First-principles data

With PET-OMAD-S (machine-learned potential), we obtain for CaGaGeH (P3m1) (+2% biaxial strain in the (0001) plane, other dimensions held) a strain energy per atom of 7.005 meV atom⁻¹ and a ⟨σ$_∥$⟩ (tension positive) of 3.124 GPa.
Calculations on monoclinic CoNiGeSi (P2$_1$) (under biaxial strain of -1% in the (001) plane) with PET-OMat-S (machine-learned potential) yield a strain energy per atom of 1.722 meV atom⁻¹ and a ⟨σ$_∥$⟩ (tension positive) of -2.319 GPa.